DFT results

Q: What does PBE0-1/3 give for W2Mo2S5Te3 (P3m1, No. 156)?
A: The calculated E_g (direct) is 2.166 eV.

Q: What does r²SCAN give for VW2Si6 (Immm) (+0.8% uniaxial strain along [100])?
A: The average volume per atom is 13 Å³ per atom.

Task: estimate the r2SCAN+rVV10 result for Bi2Te3-type diindium tritelluride.
Answer: formation energy -0.4 eV per atom
As measured, In2Te3 (β, F-43m) has a formation enthalpy of -199 kJ/mol.

Q: What does revTPSS give for SrVSb2 (R-3m)?
A: The magnetic moment per atom is 0.4 μB per atom.

Task: estimate the HSE06 result for In2AsSb (P1, No. 1) (remark: doubtful: it includes the strain energy of another functional's geometry).
Answer: ΔE vs. Pmc21 order 8.341 meV atom⁻¹

Q: What does PET-OMat-S (machine-learned potential) give for Ru2NiAl (Fm-3m, No. 225) (biaxial ε_∥ = +0.5%, (001) plane)?
A: The average volume per atom is 13 Å³ per atom.

Q: What does r²SCAN give for MnNi6Ga (P-6m2, No. 187)?
A: The average DOS within approximately ±0.2 eV of the Fermi level is 0.770 states/eV per atom, the electron spin polarization in an energy window around E_F is -50.13 % and the highest spin magnetic moment among all atomic sites is 3.688 Bohr magnetons.

Q: What does GGA-PBEsol give for Cu2MnI4 (Fmm2) (on the lattice of Cu2CoI4)?
A: The calculated electronic band gap is 1.2 eV.

Q: What does DD-RSH-CAM give for C6H12S2 (P-1)?
A: The calculated E_g (direct) is 5.481 eV.

Q: What does r²SCAN give for Ag4Cu3Al (I4/mmm, No. 139) (+2.4% [001] uniaxial strain)?
A: The mean ε_trans is -0.963 %.

Task: estimate the GGA-PBEsol result for VCrPt6 (P4/mmm, No. 123) (biaxial ε_∥ = -0.75%, (001) plane).
Answer: magnetic moment per atom 0.5 μB per atom

Task: estimate the HSE06+BSE result for Mg2ZnSnO4 (C2/m).
Answer: median of the energy distribution of optical transitions 4.538 eV

Task: estimate the mTASK result for cadmium(II) telluride (R-3m, No. 166).
Answer: calculated E_g (direct) 1.566 eV
As measured, CdTe (zinc blende, F-43m) has a band gap of 1.5 eV.

Q: What does vdW-DF2 give for ZrInAl2 (P4/mmm)?
A: The frequency of the lowest Γ-point optical mode (negative values denote imaginary frequencies) is 103.2 cm⁻¹.

Q: What does rigid-ion Morse (force field) give for rock-salt strontia (biaxial ε_∥ = +1%, (110) plane)?
A: The strain energy is 1.449 meV atom⁻¹ and the average of the two in-plane principal stresses (tension taken as positive) is 1.345 GPa.

Q: What does GGA-PBEsol give for Fe2Co3Ni2 (R3m, No. 160)?
A: The magnetic moment per atom is 1.6 μB per atom.

Q: What does PET-OMAD-S (machine-learned potential) give for Re2Ag (Fmmm, No. 69)?
A: The frequency of the lowest Γ-point optical mode (negative values denote imaginary frequencies) is -62.00 cm⁻¹.

Q: What does HSE06+D3 give for C6H12Se2 (P-1, No. 2) (pressure: 0.5 GPa)?
A: The calculated E_g (direct) is 2.873 eV.

Q: What does r²SCAN give for RbAg3I6 (Cmmm, No. 65) (pressure: 1.5 GPa)?
A: The unit-cell parameter a is 10.40 angstrom, the unit cell dimension b is 15.54 angstrom, the length of lattice vector c is 4.386 angstrom, the ρ is 5.484 g/cm³, the mean nearest-neighbour (NN) spacing is 2.856 angstrom and the d_min(Ag–first shell) is 2.752 angstrom.

Q: What does PET-OMat-S+D3(BJ) (machine-learned potential) give for HgN4H8Cl2 (C2/m, No. 12)?
A: The isotropic shear modulus μ (Hill approximation) is 8.22 GPa, the Young's modulus E in the Hill approximation is 21.99 GPa, the polycrystalline Poisson's ratio ν (Hill average) is 0.338, the longitudinal sound velocity v_l (polycrystalline) is 3.080 km/s, the polycrystalline shear wave velocity is 1.523 km/s and the Θ_D (elastic) is 232.5 K.

Task: estimate the MS0 result for Ca2Ag2ZrSe4S (Cm).
Answer: formation energy -1.3 eV per atom

Q: What does BEEF-vdW give for MnPtSi2 (P2_1, No. 4) (FM spin arrangement)?
A: The average DOS within approximately ±0.2 eV of the Fermi level is 0.281 states/eV per atom, the electron spin polarization in an energy window around E_F is -24.84 % and the highest spin magnetic moment among all atomic sites is 1.195 Bohr magnetons.

Task: estimate the PET-OMat-S (machine-learned potential) result for Mg4Pb4Te3SSe4 (P1).
Answer: formation energy -0.8 eV per atom

Task: estimate the HSE06@PBE result for HfSn4Se10 (P-3m1, No. 164) (biaxial ε_∥ = +0.75%, (0001) plane).
Answer: calculated electronic band gap 1.2 eV

Q: What does rVV10 give for CBrN (R3m, No. 160)?
A: The average volume per atom is 21 Å³ per atom.

Task: estimate the r²SCAN result for Ni7PtSn8 (P-3m1) (-0.75% uniaxial strain along [1-100]).
Answer: average DOS within approximately ±0.4 eV of the Fermi level 0.438 states/eV per atom, strain energy 0.316 meV atom⁻¹ and uniaxial stress (+ tensile, − compressive) -0.827 GPa

Q: What does r²SCAN give for Na4GaCl5 (C2/m, No. 12)?
A: The directionally averaged hole effective mass (harmonic mean) is 2.256 m0.

Task: estimate the HSE06 result for BaSrHf2O6 (R3m, No. 160) (in the BaSrTi2O6 lattice).
Answer: average electron effective mass 0.41 m0

Task: estimate the AK13 result for CsY2F7 (Cmmm, No. 65) (remark: doubtful).
Answer: directionally averaged hole effective mass (harmonic mean) 3.764 m0

Q: What does rVV10 give for C16H4Br4N4 (P-1, No. 2) (biaxial ε_∥ = +3.6%, (100) plane)?
A: The calculated electronic band gap is 1.5 eV.

Q: What does GGA-PBEsol give for MnPd4Ag (P-1, No. 2) (in the MnPd4Cu lattice)?
A: The mean nearest-neighbour (NN) spacing is 2.652 angstrom and the average distance from the Ag site to its 12 nearest neighbors is 2.709 angstrom.

Task: estimate the r²SCAN result for Y2Fe2O5 (P42/m) (remark: doubtful; without LO-TO splitting).
Answer: highest phonon wavenumber at q = 0 (without LO–TO splitting) 876 cm⁻¹